{"formula": "copper (Cu)", "sg": "No. 225", "case": "solute element Sn at the (100)-oriented free surface, unreconstructed vicinal (9 -1 1) surface, steps along [011], terrace width 11.4 Å, one Sn per 7.6 Å of step length, Sn adatom at a terrace site", "xc": "PBEsol", "remark": "converged only to about 0.04 eV", "change in work function (Φ − Φ_clean) [eV]": -0.08}